compound	space group	case	method	remark	formation energy [eV]
monoclinic RuIr3	C2/m	neutral V_Ru center, 32-atom host supercell, Ir-rich regime	MACE-MPA-0 (machine-learned potential)	-	1.78
rhombohedral Y4Sc3InN8	R3m	neutral Cu_i center, supercell size: 48 atoms, reference: pure elements	MACE-MPA-0 (machine-learned potential)	-	3.73
trigonal Cd4Hg2SeTe5	P3m1	neutral Te_Hg center (next to 1 Se and 3 Te), supercell size: 36 atoms, reference: pure elements	r²SCAN+SOC	doubtful: it includes the strain energy of another functional's geometry	1.73
tetragonal HfRuNiSi2	I-4m2	neutral Ru_Hf center, supercell size: 25 atoms, reference: pure elements	DFT (LDA)	doubtful: it includes the strain energy of another functional's geometry	3.25